DFT results

At the vdW-DF2 level, the (010) face of Ag2HgGeSeTe3 [Cm, No. 8] (d_slab = 4.4 Å) shows an E_vac − E_VBM of 5.74 eV. At the PBEsol level, the (11-20) face of ZnHfN2 [P3m1, No. 156] (d_slab = 8.1 Å) shows an E_vac − E_VBM of 4.47 eV. At the LDA level, the (11-20) face of CaHgI2 [R-3m, No. 166] (d_slab = 19.7 Å) shows an E_vac − E_VBM of 6.10 eV. At the r2SCAN level, the (11-20) surface of Cs4ZnAs2 [R-3m] (9.2 Å film) shows an E_vac − E_VBM of 2.45 eV. At the r2SCAN level, the (100) face of ordered Cd0.8Zn0.2S0.2Te0.8 [Imm2, No. 44] (d_slab = 6.7 Å) (remark: doubtful: the cells may differ in a second way, such as a distortion that only some of them made, so their differences needn't come from the stated change) shows an E_vac − E_VBM of 5.37 eV. At the r2SCAN level, the (100) face of GaB2As2Sb [Imm2, No. 44] (d_slab = 7.1 Å) shows an E_vac − E_VBM of 4.75 eV. According to PBEsol, Cl substituting for Se (site 2 of 2) in a sheet of Mo4S5Se2Te (1 in 8) (remark: doubtful) has an E_vac − E_VBM of 3.90 eV. At the HSE12 level, the (11-20) face of Sr2SbBr [R-3m, No. 166] (d_slab = 4.7 Å) shows an E_vac − E_VBM of 4.24 eV.